{"formula": "La5NO2S4", "sg": "P-1", "case": "point defect Si_{N}, 1 out of 4", "xc": "DFT (r2SCAN)", "net spin magnetic moment per cell [μB]": 1, "maximum atom-resolved spin moment [μB]": 0.391}
{"formula": "TiSnS2Se2", "sg": "P-3m1", "case": "point defect Nb_{Ti}, 1 out of 4", "xc": "r2SCAN+D3(BJ)", "remark": "doubtful", "net spin magnetic moment per cell [μB]": 1, "maximum atom-resolved spin moment [μB]": 0.435}